FePt5 in P4/mmm, (101)-oriented surface, 8.0 Å slab; TM (remark: doubtful: it includes the strain energy of another functional's geometry); surface energy σ: 2.45 J m-2
Sn2SiS4 in Cm; DFT-r2SCAN (remark: doubtful: the cells may differ in a second way, such as a distortion that only some of them made, so their differences needn't come from the stated change); theoretical band gap: 1.53 eV; vs lab value: Sn2SiS4 (monoclinic, P21/c): band gap = 2.0 eV
WCo4Al in P-3m1; HISS; DOS near E_F (about ±0.4 eV): 0.317 states/eV per atom; spin polarization near the Fermi level: 4.50 %; largest atomic spin magnetic moment: 2.023 μB
CaNi3CuAg in Amm2; DFT-PBEsol; volume per atom: 14.7 Å^3/atom
In3P2Sb in Cmc21; DFT (LDA) (remark: doubtful: it includes the strain energy of another functional's geometry); formation energy per atom: -0.14 eV/atom
InGeS3 in P-31m, freestanding sheet, 2-layer-thick film; HISS; IP: 7.16 eV
TaO2 in P2_1/c, (010)-oriented surface, 9.6 Å slab; DFT-r2SCAN; conduction band minimum below the vacuum level: 3.88 eV
Ni2SnSb in Pmmn, Cd incorporated on the Sb sublattice (Cd(Sb)), substitution level 1/8; WC; DOS near E_F (about ±0.4 eV): 0.509 states/eV per atom
LaPtGa2Ge in Fmm2; SevenNet-l3i5 (machine-learned potential); mixing enthalpy with respect to I4mm LaPtGa3 and I4mm LaPtGe3: -30.31 meV per atom
Mg7NiO8 in P4/mmm; DFT-PBEsol (remark: doubtful: the moment doesn't fit the electron count, so bands are partly filled on this k-mesh); DOS near E_F (about ±0.4 eV): 0.081 states/eV per atom; spin polarization near the Fermi level: -15.98 %; largest atomic spin magnetic moment: 1.389 μB
Ba2PtPd in P21/m, (010) surface, 6.9 Å film; DFT-r2SCAN; conduction band minimum below the vacuum level: 2.51 eV
CdHg5SeTe5 in P1, neutral Se on the Hg site (Se(Hg)) (site 4 of 5), 24-site supercell, all Δμ = 0 relative to the elemental phases; PET-OMAD-S (machine-learned potential); ΔE_f: 1.36 eV
Pd3B in Pnma; DFT-PBEsol; DOS near E_F (about ±0.4 eV): 0.392 states/eV per atom
Ca3MgAg2 in P4/mmm; DFT-PBEsol; minimum optical phonon frequency ω_min at the Γ point (imaginary modes negative): 59.45 cm^-1
MgMn2P2O8F2 in P-1, neutral vacancy on the Mn sublattice (V(Mn)) (site 1 of 2), periodic cell with 30 atoms; DFT-r2SCAN; avg. 1NN radial relaxation around the defect (+ outward, − inward): 0.208 angstrom; maximum change in position of a host atom: 0.403 angstrom
Ti2Rh3, film with its surfaces parallel to the (001) planes, thickness ≈ 8 Å, Ir substituted for the outermost Rh; DFT-HSE06; work function: 4.58 eV